Simulation summary

Formula; Space group; Method; Remark; Result
AgInC4P2N2; Cmm2; PET-OMAD-S (machine-learned potential); -; "GH 1.37 GPa; Young's modulus (Voigt–Reuss–Hill average) 4.04 GPa; ν (Hill average) 0.474; longitudinal acoustic velocity (polycrystalline average) 3.766 km s⁻¹; aggregate shear-wave velocity VS 0.829 km s⁻¹; Debye temperature derived from elastic moduli 90.75 K"
MgSnTeO6; P312; GGA-PBEsol; -; "GH 59.15 GPa; Young's modulus (Voigt–Reuss–Hill average) 151.8 GPa; elastic stiffness coefficient c11 266.0 GPa; elastic stiffness coefficient c12 121.7 GPa; elastic stiffness coefficient c13 56.03 GPa"
WMo₂Cr; F4̄3m; GGA-PBEsol; -; "GH 127.0 GPa; Young's modulus (Voigt–Reuss–Hill average) 332.1 GPa; elastic stiffness coefficient c11 506.6 GPa; elastic stiffness coefficient c12 177.2 GPa; elastic stiffness coefficient c44 106.7 GPa; ν (Hill average) 0.307"
AgMnInSe₃; P1; r²SCAN; -; "GH 13.61 GPa; Young's modulus (Voigt–Reuss–Hill average) 37.49 GPa; highest Γ-point phonon frequency of the simulation cell 231.2 cm⁻¹; largest local spin magnetic moment μ_spin 4.381 Bohr magnetons; ν (Hill average) 0.377; longitudinal acoustic velocity (polycrystalline average) 3.618 km s⁻¹"
Sn₂TiS₆; C2/m; rVV10; -; "GH 19.91 GPa; Young's modulus (Voigt–Reuss–Hill average) 50.56 GPa; ν (Hill average) 0.270"
BeHg₂Zn₂Se₅; I4̄m2; PET-OMAD-S (machine-learned potential); -; "GH 23.76 GPa; Young's modulus (Voigt–Reuss–Hill average) 62.94 GPa; elastic stiffness coefficient c11 94.84 GPa; elastic stiffness coefficient c12 30.74 GPa; elastic stiffness coefficient c13 50.62 GPa; elastic stiffness coefficient c33 84.40 GPa"
RbCdP; P6̄m2; PET-OMat-S (machine-learned potential); -; "GH 17.06 GPa; Young's modulus (Voigt–Reuss–Hill average) 42.28 GPa; elastic stiffness coefficient c11 76.32 GPa; elastic stiffness coefficient c12 25.36 GPa; elastic stiffness coefficient c13 6.33 GPa; elastic stiffness coefficient c33 37.07 GPa"
Be₂Zn₃S₄Te; R3m; PET-OMAD-S (machine-learned potential); -; "GH 37.18 GPa; Young's modulus (Voigt–Reuss–Hill average) 95.62 GPa; elastic stiffness coefficient c11 125.3 GPa; elastic stiffness coefficient c12 52.83 GPa; elastic stiffness coefficient c13 41.63 GPa; elastic stiffness coefficient c33 147.3 GPa"
Hg₈SeTe₇; P4̄2m; PET-MAD-S 1.6 (machine-learned potential); -; "GH 11.03 GPa; Young's modulus (Voigt–Reuss–Hill average) 30.24 GPa; elastic stiffness coefficient c11 45.76 GPa; elastic stiffness coefficient c12 35.61 GPa; elastic stiffness coefficient c13 35.71 GPa; elastic stiffness coefficient c33 46.91 GPa"
RuNiMgGa; F-43m; PET-OMat-S (machine-learned potential); -; "GH 71.70 GPa; Young's modulus (Voigt–Reuss–Hill average) 185.1 GPa; elastic stiffness coefficient c11 214.6 GPa; elastic stiffness coefficient c12 113.7 GPa; elastic stiffness coefficient c44 90.77 GPa; ν (Hill average) 0.291"
BaTiAs₂O₈; P3̄m1; PET-OMAD-S (machine-learned potential); -; "GH 27.87 GPa; Young's modulus (Voigt–Reuss–Hill average) 73.32 GPa; elastic stiffness coefficient c11 143.2 GPa; elastic stiffness coefficient c12 98.17 GPa; elastic stiffness coefficient c13 25.66 GPa; elastic stiffness coefficient c33 76.68 GPa"
TaSi₅C₆; P3m1; PET-OMat-S (machine-learned potential); doubtful: the cell is unstable against strain in DFT; "GH 129.6 GPa; Young's modulus (Voigt–Reuss–Hill average) 320.4 GPa; elastic stiffness coefficient c11 422.2 GPa; elastic stiffness coefficient c12 100.2 GPa; elastic stiffness coefficient c13 75.31 GPa; elastic stiffness coefficient c33 473.9 GPa"
Be₂SbN₃; Cmc2₁; PET-OMAD-S (machine-learned potential); -; "GH 118.8 GPa; Young's modulus (Voigt–Reuss–Hill average) 288.8 GPa; ν (Hill average) 0.216; longitudinal acoustic velocity (polycrystalline average) 7.940 km s⁻¹; aggregate shear-wave velocity VS 4.779 km s⁻¹; Debye temperature derived from elastic moduli 738.4 K"
CaScRh2; P4/mmm; PET-OMat-S (machine-learned potential); -; "GH 37.44 GPa; Young's modulus (Voigt–Reuss–Hill average) 98.40 GPa; elastic stiffness coefficient c11 142.8 GPa; elastic stiffness coefficient c12 67.44 GPa; elastic stiffness coefficient c13 59.17 GPa; elastic stiffness coefficient c33 138.3 GPa"
CaSnS2; P4/mmm; PET-OMat-S (machine-learned potential); -; "GH 30.53 GPa; Young's modulus (Voigt–Reuss–Hill average) 77.20 GPa; energy per atom referenced to the P21/m structure -3.99 meV per atom; ν (Hill average) 0.264; longitudinal acoustic velocity (polycrystalline average) 5.006 km s⁻¹; aggregate shear-wave velocity VS 2.833 km s⁻¹"
HfW₅Ga₂; P4̄m2; PET-OMat-S (machine-learned potential); -; "GH 97.37 GPa; Young's modulus (Voigt–Reuss–Hill average) 253.2 GPa; elastic stiffness coefficient c11 396.4 GPa; elastic stiffness coefficient c12 125.4 GPa; elastic stiffness coefficient c13 119.1 GPa; elastic stiffness coefficient c33 379.4 GPa"
K4ZnSb2; R-3m; PET-OMAD-S+D3(BJ) (machine-learned potential); -; "GH 4.87 GPa; Young's modulus (Voigt–Reuss–Hill average) 13.24 GPa; elastic stiffness coefficient c11 24.30 GPa; elastic stiffness coefficient c12 11.59 GPa; elastic stiffness coefficient c13 8.49 GPa; elastic stiffness coefficient c33 34.85 GPa"
LuWN₃; Ama2; PET-OMAD-S (machine-learned potential); -; "GH 60.26 GPa; Young's modulus (Voigt–Reuss–Hill average) 153.3 GPa; ν (Hill average) 0.272; longitudinal acoustic velocity (polycrystalline average) 4.490 km s⁻¹; aggregate shear-wave velocity VS 2.512 km s⁻¹; Debye temperature derived from elastic moduli 345.9 K"
Bi₄P₂S₃; P3̄m1; PET-MAD-S 1.6+D3(BJ) (machine-learned potential); -; "GH 25.47 GPa; Young's modulus (Voigt–Reuss–Hill average) 64.38 GPa; elastic stiffness coefficient c11 96.71 GPa; elastic stiffness coefficient c12 29.82 GPa; elastic stiffness coefficient c13 29.30 GPa; elastic stiffness coefficient c33 54.40 GPa"
NaCuAsO4; I-4; MACE-MPA-0 (machine-learned potential); -; "GH 15.38 GPa; Young's modulus (Voigt–Reuss–Hill average) 41.04 GPa; elastic stiffness coefficient c11 107.2 GPa; elastic stiffness coefficient c12 41.50 GPa; elastic stiffness coefficient c13 35.20 GPa; elastic stiffness coefficient c33 30.81 GPa"
LaYAgZn; F4̄3m; PET-OMat-S (machine-learned potential); -; "GH 21.31 GPa; Young's modulus (Voigt–Reuss–Hill average) 56.58 GPa; elastic stiffness coefficient c11 75.66 GPa; elastic stiffness coefficient c12 44.23 GPa; elastic stiffness coefficient c44 26.13 GPa; ν (Hill average) 0.328"
Ca2ScN3; Immm; GGA-PBEsol; -; "GH 58.56 GPa; Young's modulus (Voigt–Reuss–Hill average) 151.4 GPa; ν (Hill average) 0.293; longitudinal acoustic velocity (polycrystalline average) 7.605 km s⁻¹; aggregate shear-wave velocity VS 4.115 km s⁻¹; Debye temperature derived from elastic moduli 576.0 K"
ZrSiC2; P63mc; PET-OMAD-S (machine-learned potential); -; "GH 53.48 GPa; Young's modulus (Voigt–Reuss–Hill average) 144.2 GPa; elastic stiffness coefficient c11 266.2 GPa; elastic stiffness coefficient c12 82.21 GPa; elastic stiffness coefficient c13 117.0 GPa; elastic stiffness coefficient c33 255.5 GPa"
MgCd₂ZnO₄; Pm; MACE-MPA-0 (machine-learned potential); -; "GH 27.90 GPa; Young's modulus (Voigt–Reuss–Hill average) 76.73 GPa; ν (Hill average) 0.375; longitudinal acoustic velocity (polycrystalline average) 5.075 km s⁻¹; aggregate shear-wave velocity VS 2.268 km s⁻¹; Debye temperature derived from elastic moduli 312.5 K"
Hg3Se2Te; P3m1; optPBE-vdW; -; "GH 10.68 GPa; Young's modulus (Voigt–Reuss–Hill average) 29.29 GPa; elastic stiffness coefficient c11 56.21 GPa; elastic stiffness coefficient c12 30.35 GPa; elastic stiffness coefficient c13 26.71 GPa; elastic stiffness coefficient c33 61.30 GPa"
Hf₄AsGaN₂; P6̄m2; PET-MAD-S 1.6 (machine-learned potential); -; "GH 112.5 GPa; Young's modulus (Voigt–Reuss–Hill average) 272.1 GPa; elastic stiffness coefficient c11 280.8 GPa; elastic stiffness coefficient c12 73.49 GPa; elastic stiffness coefficient c13 102.9 GPa; elastic stiffness coefficient c33 285.2 GPa"
Cs₃Li₃P₂; R3̄m; DFT-LDA; -; "GH 6.37 GPa; Young's modulus (Voigt–Reuss–Hill average) 17.25 GPa; elastic stiffness coefficient c11 31.81 GPa; elastic stiffness coefficient c12 12.21 GPa; elastic stiffness coefficient c13 14.78 GPa"
WNi3Zn2; P4/mmm; PET-OMat-S (machine-learned potential); -; "GH 77.10 GPa; Young's modulus (Voigt–Reuss–Hill average) 201.4 GPa; elastic stiffness coefficient c11 283.9 GPa; elastic stiffness coefficient c12 112.6 GPa; elastic stiffness coefficient c13 142.2 GPa; elastic stiffness coefficient c33 206.3 GPa"
Mn₂CoB₂; Cmmm; PET-OMat-S (machine-learned potential); -; "GH 121.0 GPa; Young's modulus (Voigt–Reuss–Hill average) 305.0 GPa; ν (Hill average) 0.260; longitudinal acoustic velocity (polycrystalline average) 7.278 km s⁻¹; aggregate shear-wave velocity VS 4.143 km s⁻¹; Debye temperature derived from elastic moduli 659.8 K"
Ca₂TaNO₃; Cmcm; GGA-PBEsol; -; "GH 75.12 GPa; Young's modulus (Voigt–Reuss–Hill average) 191.8 GPa; ν (Hill average) 0.277; longitudinal acoustic velocity (polycrystalline average) 6.540 km s⁻¹; aggregate shear-wave velocity VS 3.634 km s⁻¹"
Sc₃RbCu₂O₆; C2/m; SevenNet-l3i5 (machine-learned potential); -; "GH 28.01 GPa; Young's modulus (Voigt–Reuss–Hill average) 77.08 GPa; highest Γ-point phonon frequency of the simulation cell 625.7 cm⁻¹; ν (Hill average) 0.376; longitudinal acoustic velocity (polycrystalline average) 5.750 km s⁻¹; aggregate shear-wave velocity VS 2.565 km s⁻¹"
HfZrN₂O; I4mm; GGA-PBEsol; -; "GH 40.77 GPa; Young's modulus (Voigt–Reuss–Hill average) 112.8 GPa; elastic stiffness coefficient c11 196.9 GPa; elastic stiffness coefficient c12 138.0 GPa; elastic stiffness coefficient c13 129.6 GPa"